crystal & symmetry & method & result \\
\hline
LaTiAs2 & R-3m, No. 166 & r²SCAN & DOS at EF 0.46 per eV per atom \\
C6H12Cl4N2O2Sn & P-1, No. 2 & r2SCAN+rVV10 & calculated direct gap Eg^dir 4.46 eV; bandgap calculated with spin–orbit coupling (SOC) 4.31 eV \\